## amorphous HfO2 with 6.7 OH per 100 Å² of surface, reaction [C4H9S]* + Y(MeCp)3 → MeCp* + [C4H9S]Y(MeCp)2 (Y(MeCp)3 = tris(methylcyclopentadienyl)yttrium) at a full inhibitor layer of butanethiol (bound by BuSH + OH* → C4H9S* + H2O; 3.3 per nm²), less one molecule per cell,, cell footprint 1.19 nm², gas pressure set to 10 Pa
transition-state theory on rev-vdW-DF2//r²SCAN+rVV10 results
remark: not checked against measurements; from a constrained structure, not a true saddle; one patch of a glass that a learned potential made; the constraint may raise the top; the products lie above the transition state; with estimated vibrations
log10 of the first-order rate constant for reaction of the adsorbed species, in s⁻¹, at 250 °C: -9.7

## bare (111) face of copper, reaction [C8H17S]* + Ru(tmm)(CO)3 → [C8H17S]Ru(tmm)(CO)2* + CO (Ru(tmm)(CO)3 = tricarbonyl(trimethylenemethane)ruthenium) at a full inhibitor layer of 1-octanethiol (bound by OctSH → C8H17S* + ½ H2; 6.1 per nm²), cell footprint 1.48 nm², gas pressure set to 10 Pa
transition-state theory on rev-vdW-DF2//r²SCAN+rVV10 results
remark: not checked against measurements; from a constrained structure, not a true saddle; with estimated vibrations
log10 of the first-order rate constant for reaction of the adsorbed species, in s⁻¹, at 250 °C: -78.6

## bare (110) face of molybdenum, reaction Mo(PhEt)2 → C16H19Mo* + H* (by C-H scission; Mo(PhEt)2 = bis(ethylbenzene)molybdenum) at a full inhibitor layer of butylphosphonic acid (bound by BuPO3H2 → PC4H10O3* + ½ H2; 5.9 per nm²), less one molecule per cell,, cell footprint 1.54 nm², gas pressure set to 10 Pa
transition-state theory on r²SCAN+rVV10 results
remark: not checked against measurements; a structure isn't fully relaxed; from a constrained structure, not a true saddle; the reference layer relaxed to a lower form; with estimated vibrations
log10 of the first-order rate constant for reaction of the adsorbed species, in s⁻¹, at 250 °C: -32.3

## amorphous SiO2 with 4.1 OH per 100 Å² of surface, reaction O-H* + Ru(EtCp)2 → O-Ru(EtCp)* + EtCpH (Ru(EtCp)2 = bis(ethylcyclopentadienyl)ruthenium) at a full inhibitor layer of octylphosphonic acid (bound by OctPO3H2 + OH* → PC8H18O3* + H2O; 4.1 per nm²), less one molecule per cell,, cell footprint 1.45 nm², gas pressure set to 10 Pa
transition-state theory on HSE06-D3(BJ)//r²SCAN+rVV10 results
remark: not checked against measurements; from a constrained structure, not a true saddle; one patch of a glass that a learned potential made; the reference layer relaxed to a lower form; the slab has a lower form; with estimated vibrations
log10 of the first-order rate constant for reaction of the adsorbed species, in s⁻¹, at 250 °C: -24.5

## bare (110) face of tungsten, reaction [C2H5O]* + Ru(tmm)(CO)3 → [C2H5O]Ru(tmm)(CO)2* + CO (Ru(tmm)(CO)3 = tricarbonyl(trimethylenemethane)ruthenium) at a full inhibitor layer of ethanol (bound by EtOH → C2H5O* + ½ H2; 6.7 per nm²), cell footprint 1.48 nm², gas pressure set to 10 Pa
transition-state theory on optB88-vdW//r²SCAN+rVV10 results
remark: not checked against measurements; from a constrained structure, not a true saddle; with estimated vibrations
log10 of the first-order rate constant for reaction of the adsorbed species, in s⁻¹, at 250 °C: -39.5

## bare Ru(0001), reaction Hf(NEtMe)4 → Hf(NEtMe)3* + NEtMe* (Hf(NEtMe)4 = tetrakis(ethylmethylamido)hafnium) at a full inhibitor layer of pyridine (bound by pyridine → pyridine*; 2.5 per nm²), 1.57 nm² cell, gas at 10 Pa
transition-state theory on optB88-vdW//r²SCAN+rVV10 results
remark: not checked against measurements; an unconfirmed saddle; the inhibitors move aside, over an unknown barrier; with estimated vibrations
log10 of the first-order rate constant for reaction of the adsorbed species, in s⁻¹, at 250 °C: -0.3

## bare TiN(100), reaction [C5H9O2]* + Mo(CO)6 → [C5H9O2]Mo(CO)5* + CO at a full inhibitor layer of pivalic acid (bound by tBuCOOH → C5H9O2* + ½ H2; 3.9 per nm²), less one molecule per cell,, 1.78 nm² cell, gas at 10 Pa
transition-state theory on optB88-vdW//r²SCAN+rVV10 results
remark: not checked against measurements; from a constrained structure, not a true saddle; its electronic state is in doubt; with estimated vibrations
log10 of the first-order rate constant for reaction of the adsorbed species, in s⁻¹, at 250 °C: -34.9

## Si(100)-(2×1) surface with one NH2 and one H per dimer and all NH2 groups aligned on one side of the row, reaction [C4H9S]* + Ru(EtCp)2 → EtCp* + [C4H9S]Ru(EtCp) (Ru(EtCp)2 = bis(ethylcyclopentadienyl)ruthenium) at a full inhibitor layer of butanethiol (bound by BuSH + NH2* → C4H9S* + NH3; 3.4 per nm²), less one molecule per cell,, cell footprint 1.18 nm², gas pressure set to 10 Pa
transition-state theory on optB88-vdW//r²SCAN+rVV10 results
remark: not checked against measurements; a higher saddle may lie on the way; crowded by its periodic images; from a constrained structure, not a true saddle; with estimated vibrations
log10 of the first-order rate constant for reaction of the adsorbed species, in s⁻¹, at 250 °C: -25.6